Calculated properties

LuₓBi₁₋ₓVO₄ (x = 0.75) (space group I4₁/a), statistically disordered mixed crystal by r²SCAN → mixing energy 5.2 meV/atom, interaction parameter 0.167 eV per shared site, density 7.09 g/cm³, volume above Vegard's law 0.0 %